First-principles data

revPBE run on sphene (calcium titanium silicate) (C2/c) finished: bulk modulus = 114 GPa; vs experiment: bulk modulus 131.4 GPa (titanite A2/a, isothermal, high-pressure A2/a phase, fit to data above 3.6 GPa, K' fixed at 4, high-pressure X-ray diffraction)